Computed values

Formula & Space group & Method & Crystal density [g/cc] & Formation energy ΔE_cp relative to the most competing phases [meV/atom] & Cohesive energy (E_coh) [eV atom⁻¹] \\
\hline
TlGa3(BO3)4 & R-3c & r2SCAN+rVV10 & 5.84 & 38 & 5.75 \\